First-principles data

| crystal | system | method | remark | result |
|---|---|---|---|---|
| Mg at the coincidence interface of Mo(110) with Ti-terminated TiN(111) | one solute atom per 0.98 nm², matched at 14:13 surface cells, rotated by 0.8°, TiN strained by 0.2% and -2.7% | r2SCAN | not checked against measurements; an idealized interface, with no sites tried inside the TiN | ΔE$_{seg}$ (free surface) for a solute moving from a bulk Mo substitutional site onto the Mo fracture surface, negative if bound -1.23 eV |
| Cu at the Mo(110)/TaN(0001) coincidence interface with Ta-terminated WC-type TaN | 1 solute per 1.05 nm², 15:14 surface unit cell match, twist angle 0.4°, TaN strain 1.4% and -0.7% | r2SCAN | not checked against measurements; an idealized interface, with no sites tried inside the TaN; the host has moments that may be an artifact | ΔE$_{seg}$^s, bulk Mo substitutional site → TaN fracture surface (negative if segregation is favored) -1.19 eV |
| niobium at the Σ3 (110) twist boundary in body-centered cubic molybdenum | solute coverage of one atom per 0.84 nm² | r2SCAN | not checked against measurements | free-surface segregation energy, ΔE$_{seg}$^FS, relative to substitutional solute in bulk Mo, for the lowest-energy site on either fracture surface (negative = segregation favored) -0.18 eV |
| Cu at the Mo(110)/Ru(0001) coincidence interface | interfacial solute density of one atom per 1.05 nm², 15:16 surface cells in coincidence at 24.7°, ruthenium layer strained by 3% and 0.9% | r2SCAN | not checked against measurements; an idealized interface, with no sites tried inside the Ru | ΔE$_{seg}$ (free surface) for a solute moving from a bulk Mo substitutional site onto the Mo fracture surface, negative if bound -0.85 eV |
| S at the Mo(110)/Si-terminated 3C-SiC(111) coincidence interface | 1 solute per 0.84 nm², 6:5 surface unit cell match, twist angle 19.5°, SiC strain 2.3% and 0.2% | r2SCAN | not checked against measurements; an idealized interface, with no sites tried inside the SiC; includes a transfer of charge that parted faces wouldn't have | ΔE$_{seg}$^s, bulk Mo substitutional site → SiC fracture surface (negative if segregation is favored) -3.69 eV |
| interfacial Co in the Mo(110)/Si$_3$N$_4$(0001) coincidence interface (beta polymorph of Si$_3$N$_4$) | 1 solute per 1.05 nm², 15:2 surface unit cell match, twist angle 19.5°, Si$_3$N$_4$ strain 3.6% and 1.5% | r2SCAN | not checked against measurements; an idealized interface, with no sites tried inside the Si3N4 | ΔE$_{seg}$ (free surface) for a solute moving from a bulk Mo substitutional site onto the Mo fracture surface, negative if bound -0.47 eV |
| titanium at the coincidence-lattice interface between Mo(110) and the N-terminated (000-1) face of wurtzite-structure AlN | 1 solute per 0.84 nm², 6:5 surface unit cell match, twist angle 19.5°, AlN strain 1.4% and -0.6% | r2SCAN | not checked against measurements; an idealized interface, with no sites tried inside the AlN; includes a transfer of charge that parted faces wouldn't have | ΔE$_{seg}$^s, bulk Mo substitutional site → AlN fracture surface (negative if segregation is favored) -4.84 eV |